Computed values

## α-aluminum oxide, nearest-neighbor C_O–N_O pair, lowest-energy configuration for each charge state
HSE results
remark: the spin is unsure; the supercell may bias an open shell's anisotropy; not checked against measurements
transition level above the valence band top at a hydrostatic volume change of -1.5% (+1/0): 3.503 eV
transition level above the valence band top at a hydrostatic volume change of +1.5% (+1/0): 3.524 eV
transition level above the valence band top at -2% biaxial strain in the (001) plane (+1/0): 3.422 eV
transition level above the valence band top at +2% biaxial strain in the (001) plane (+1/0): 3.400 eV
transition level above the valence band top at -1% strain under uniaxial stress along [100] in the most favourable orientation (+1/0): 3.501 eV
transition level above the valence band top at +1% strain under uniaxial stress along [100] in the most favourable orientation (+1/0): 3.494 eV